Simulation summary

enol of 2,4-pentanedione on the clean molybdenum (110) surface, molecular adsorbate, areal density 0.89 nm⁻²
functional: rev-vdW-DF2
shortest bond from adsorbate O to surface Mo: 2.05 Å